DFT results

Formula  Space group  System  Method  Remark  Result
CaInAuAl  Cmc2$_{1}$, #36  -  HSEsol  -  density of states N(E) averaged over approximately E$_{F}$ ± 0.2 eV 0.235 states/eV per atom
Ti$_{4}$PtLi  P4/mmm, #123  -  r2SCAN+SOC  -  enthalpy of formation -0.3 eV/atom
GaAl$_{6}$N$_{4}$As$_{3}$  R3m, #160  -  SevenNet-0 (machine-learned potential)  doubtful: it relaxed to a cell whose proportions differ from the given one's by over 8%  G$_{VRH}$ 25.67 GPa; modulus of elasticity (Hill average) 70.59 GPa; elastic stiffness coefficient c$_{11}$ 125.5 GPa; elastic stiffness coefficient c$_{12}$ 55.48 GPa; elastic stiffness coefficient c$_{13}$ 81.58 GPa; elastic stiffness coefficient c$_{33}$ 198.8 GPa
TiSe  P63/mmc  -1% uniaxial strain along [0001]  HSE06  -  density of states N(E) averaged over approximately E$_{F}$ ± 0.2 eV 0.377 states/eV per atom; avg. Fermi velocity v$_{F}$ 2.901 10⁵ m/s; strain energy E$_{s}$ 1.294 meV per atom; σ (uniaxial, tension positive) -2.205 GPa
In$_{3}$NAs$_{2}$  P3m1, #156  -  LDA  -  mean atomic volume 23 Å³ per atom
ZrWN$_{2}$  P-6m2, #187  -  r2SCAN+SOC  -  density of states N(E) averaged over approximately E$_{F}$ ± 0.2 eV 0.379 states/eV per atom; avg. Fermi velocity v$_{F}$ 5.777 10⁵ m/s
NbW4Mo  P3m1  -  PBEsol  -  elastic stiffness coefficient c$_{44}$ 146.7 GPa; polarization-averaged intraband plasma energy 7.557 eV; ħω_p,ab 7.584 eV; Drude ħω_p (c-axis component) 7.501 eV; direction-averaged ρλ 8.188 10⁻¹⁶ Ω m²; (ρλ)_ab 8.206 10⁻¹⁶ Ω m²
Ru$_{2}$Cu$_{3}$  I4/mmm, #139  -  r²SCAN  -  lowest zone-center optical phonon frequency (negative if imaginary) 88.15 1/cm